1. HfZrSi4 (I-4m2): r2SCAN magnetic moment per atom 0.00 Bohr magnetons per atom
2. Ga1 Li1 S2 (I-42d, tetragonal): PBEsol magnetic moment per atom 0.00 Bohr magnetons per atom
3. LiBaSb (I41md): HSEsol magnetic moment per atom 0.00 Bohr magnetons per atom
4. Ba1 Ru1 Sn4 (I4/mcm, tetragonal): r2SCAN magnetic moment per atom 0.00 Bohr magnetons per atom
5. ilmenite-type ZnSnO3 (R-3): r²SCANh magnetic moment per atom 0.00 Bohr magnetons per atom
6. Li3TlHg2Te4 (P-3m1): r2SCAN magnetic moment per atom 0.00 Bohr magnetons per atom
7. Na2CdSnSe4 (Pc): r²SCAN+rVV10 magnetic moment per atom 0.00 Bohr magnetons per atom
8. C2H5S2Cl9 (P1, triclinic): r²SCAN+D4 magnetic moment per atom 0.00 Bohr magnetons per atom